Simulation summary

r2SCAN+rVV10 predicts that Si₂H₂S₃ (P4̄2₁c, #114) has a number of 3p electrons per silicon atom in filled states of 2.3, a number of 1s electrons per hydrogen atom in filled states of 1.0, an occupied H 1s band center relative to the valence band maximum of -3.85 eV, a number of 3p electrons per sulfur atom in filled states of 4.6 and an occupied S 3p band center relative to the valence band maximum of -2.16 eV. r2SCAN gives La2RuCu (Amm2) a bare conduction-electron plasma energy E_p of 3.83 eV, a minimum unscreened ħω_p over polarizations of 3.36 eV, a lowest bulk plasmon energy of 10.15 eV, a plasmonic figure of merit −ε′/ε″ at 633 nm of 0.15, a solar absorptivity of the opaque material of 38 % and a visible light transmittance of a 10 nm film of 18 %. r2SCAN+rVV10 predicts that the rubidium strontium uranium selenide Rb₂SrUSe₄ (P2/m, #10) has an onset of opposite-spin states below the top of the valence band of 1.04 eV and a conduction band edge splitting ΔE_c between spin channels of 0.97 eV. r2SCAN shifted to the HSE06 gap gives the francium lithium scandium fluoride Fr₂LiScF₆ (Fm3̄m, #225) a long-wavelength index of refraction of 1.57, a high-frequency dielectric constant of 2.46, a 589 nm refractive index of 1.58, an Abbe number of 85, a photon energy at which the direct absorption coefficient reaches 1 μm⁻¹ of 8.81 eV and a theoretical E_onset − E_g of 0.00 eV. r2SCAN gives Rh5PdGa4 (P4/mmm) a spectral width of the hyperbolic regime of 0.00 eV and an average interband ε₂ between 800 and 2500 nm of 37. r2SCAN+rVV10 predicts that the rubidium barium mercury selenide Rb₂BaHg₂Se₄ (C2/m, #12) has a number of 4p electrons per rubidium atom in filled states of 6.0, an occupied Rb 4p band center relative to the valence band maximum of -10.68 eV, a number of 5p electrons per barium atom in filled states of 6.0, an occupied Ba 5p band center relative to the valence band maximum of -12.17 eV, a number of 5d electrons per mercury atom in filled states of 10 and an occupied Hg 5d band center relative to the valence band maximum of -6.49 eV. r2SCAN+rVV10 gives CaGe₅Br₁₂ (C2/m, #12) a b-axis electron effective mass of 0.32 m₀ and an electron effective mass along a of 0.32 m₀. r2SCAN gives the yttrium iron platinum germanide Y₂FePt₃Ge₄ (P4̄m2, #115) a principal EFG component V_zz at the Y site of 3.86 ×10²¹ V/m², an asymmetry parameter of the electric field gradient at Y of 0.20, a principal EFG component V_zz at the Fe site of -2.98 ×10²¹ V/m² and an asymmetry parameter of the electric field gradient at Fe of 0.59. r2SCAN predicts that intermetallic Ba₂Mg₆ZnGa (R3̄m, #166) has a bare conduction-electron plasma energy E_p of 2.40 eV, a minimum unscreened ħω_p over polarizations of 2.08 eV, a lowest bulk plasmon energy of 9.53 eV, a plasmonic figure of merit −ε′/ε″ at 633 nm of 0.45, a solar absorptivity of the opaque material of 35 % and a visible light transmittance of a 10 nm film of 22 %. r2SCAN+rVV10 predicts that KSe₂I₄ (P1, #1) has a closest Se–Se contact distance of 2.31 angstrom, a closest I–I contact distance of 2.84 angstrom, a K–I nearest-neighbor distance of 3.42 angstrom and a K–Se nearest-neighbor distance of 3.44 angstrom. r2SCAN gives Sr2Eu2SnF10 (I4/mmm) an average Sr Bader charge of 1.72 e, an average Eu Bader charge of 1.75 e, an average Sn Bader charge of 1.61 e and an average F Bader charge of -0.85 e. r2SCAN gives intermetallic PtPb₂ (I4/mcm, #140) an imaginary part of the interband dielectric function at 0.5 eV of 96, an imaginary part of the interband dielectric function at 0.75 eV of 60, an imaginary part of the interband dielectric function at 1 eV of 46, an imaginary part of the interband dielectric function at 1.25 eV of 41, an imaginary part of the interband dielectric function at 1.5 eV of 34 and an imaginary part of the interband dielectric function at 2 eV of 23. r2SCAN gives intermetallic Ti₂RhPd (P4/mmm, #123) a reflectivity at 450 nm of 49 %, a reflectivity at 550 nm of 50 %, a reflectivity at 633 nm of 55 % and a reflectivity at 650 nm of 57 %. r2SCAN+U shifted to the HSE06 gap predicts that CaCo3V4O12 (P1) has a long-wavelength index of refraction of 2.58, a high-frequency dielectric constant of 6.67, a 589 nm refractive index of 2.93, an optical anisotropy Δn in the long-wavelength limit of 0.169, a Δn at 589 nm of 0.274 and a photon energy at which the direct absorption coefficient reaches 1 μm⁻¹ of 2.38 eV. r2SCAN+U+rVV10 gives Cs2CrCl4F2 (C2/m) a mean Cs Bader volume of 34.9 Å3, a mean Cr Bader volume of 7.6 Å3, a mean Cl Bader volume of 29.5 Å3 and a mean F Bader volume of 16.1 Å3. r2SCAN predicts that ScZrNi2Sb2 (I-42d) has a volume-normalized absorption cross section of a small nanosphere in water (400–700 nm) of 7.8 μm²/μm³ and a volume-normalized absorption cross section of a small nanosphere in water (700–1350 nm) of 2.3 μm²/μm³. r2SCAN gives the tantalum molybdenum carbide TaMoC (P4/nmm, #129) a L* value of 80, a CIE a* of -2, a b* coordinate in CIELAB colour space of 6 and a colour coordinate C* (CIELAB) of 7. r2SCAN predicts that intermetallic Ba₆AgAu₃ (P2₁/m, #11) has an ω_p of 1.71 eV, a r.m.s. Fermi speed of 2.75 ×10⁵ m/s, an interconnect figure of merit ρλ of 49.8 ×10⁻¹⁶ Ω m², an ω_p,min of 1.43 eV, a Drude plasma energy (maximum over directions) of 1.96 eV and a ρλ product along the best axis of 40.6 ×10⁻¹⁶ Ω m². r2SCAN+rVV10 gives Y6Bi2TeSe3 (C2/m) an imaginary part of the interband dielectric function at 0.5 eV of 35, an imaginary part of the interband dielectric function at 0.75 eV of 16, an imaginary part of the interband dielectric function at 1 eV of 9.0, an imaginary part of the interband dielectric function at 1.25 eV of 16, an imaginary part of the interband dielectric function at 1.5 eV of 8.9 and an imaginary part of the interband dielectric function at 2 eV of 6.6. r2SCAN shifted to the HSE06 gap predicts that RbBO₂ (rubidium metaborate) (R3̄c, #167) has a long-wavelength index of refraction of 1.54, a high-frequency dielectric constant of 2.37, a 589 nm refractive index of 1.55, an optical anisotropy Δn in the long-wavelength limit of 0.068, a Δn at 589 nm of 0.071 and an Abbe number of 72. r2SCAN gives intermetallic Sc₄HfIr₅ (P4/mmm, #123) a L* value of 75, a CIE a* of 6, a b* coordinate in CIELAB colour space of 15 and a colour coordinate C* (CIELAB) of 16. r2SCAN shifted to the HSE06 gap gives the rubidium thallium lead oxide Rb₃Tl₃PbO₈ (R3̄m, #166) a n_o(589 nm) of 2.22 and a c-axis refractive index at 589 nm of 2.06. r2SCAN gives RhPdCuIn (F-43m) a number of 4d electrons per rhodium atom in filled states of 8.6, a rhodium 4d band centre (filled states only, Fermi level at zero) of -1.95 eV, a number of 4d electrons per palladium atom in filled states of 9.4, a palladium 4d band centre (filled states only, Fermi level at zero) of -3.09 eV, a number of 3d electrons per copper atom in filled states of 9.7 and a copper 3d band centre (filled states only, Fermi level at zero) of -2.23 eV. r2SCAN gives the erbium iron silicide Er₃FeSi₃ (C2/m, #12) a formation enthalpy of -0.8 eV atom⁻¹. r2SCAN predicts that NaZn₃(H₂AsO₄)(AsO₄)₂ (C2/c, #15) has a m_e* of 0.36 m₀. r2SCAN gives the yttrium magnesium selenide Y₅MgSe₆ (C2/m, #12) a resistivity–mean free path product along the worst axis of 29.3 ×10⁻¹⁶ Ω m². r2SCAN+rVV10 gives KLu(C2O4)2·4H2O (I41/a) a mean K Bader volume of 19.4 Å3, a mean Lu Bader volume of 11.4 Å3, a mean H Bader volume of 2.0 Å3, a mean C Bader volume of 5.4 Å3 and a mean O Bader volume of 17.1 Å3. r2SCAN predicts that La2YFeSn (P4/mmm) has a magnetization M of 0.0 μB per atom. r2SCAN predicts that SrAu5 (P6/mmm) has a mean Sr Bader volume of 19.0 Å3 and a mean Au Bader volume of 21.8 Å3. r2SCAN gives CrVSe3 (P21/m) a shear modulus of elasticity of 38.0 GPa, a modulus of elasticity of 94.0 GPa, a lateral contraction ratio ν of 0.24, a mass per unit volume of 5.57 g/cm^3, a bulk modulus (K) of 58.3 GPa and an elastic anisotropy index Aᵁ of 0.44. r2SCAN predicts that Mg5HfIn6 (Immm) has a principal EFG component V_zz at the Hf site of 3.34 ×10²¹ V/m², an asymmetry parameter of the electric field gradient at Hf of 1, a Hf quadrupolar coupling constant C_Q (absolute value) of 272 MHz and a highest pure quadrupole resonance frequency of hafnium of 52.0 MHz. r2SCAN gives intermetallic Y₂NiZn₇ (P4̄m2, #115) a number of 4d electrons per yttrium atom in filled states of 2.6, an yttrium 4d band centre (filled states only, Fermi level at zero) of -2.04 eV, a number of 3d electrons per nickel atom in filled states of 9.0, a nickel 3d band centre (filled states only, Fermi level at zero) of -1.54 eV, a number of 3d electrons per zinc atom in filled states of 10 and a zinc 3d band centre (filled states only, Fermi level at zero) of -7.45 eV.